Calculated properties

With ωB97M-V//ωB97X-D3(BJ), we obtain for gaseous RhMe(CO)3 (name: tricarbonyl(methyl)rhodium) a ground-state spin multiplicity of 1.